Computed values

1. Ga4GeSb2Se (space group I-42m), at 600 K: r²SCAN+rVV10 third-order force as a percentage of the second-order force for classical thermal displacements 25, four-phonon percentage of the total scattering rate of heat-carrying phonons 19, percentage of lattice thermal conductivity from wave-like tunnelling 3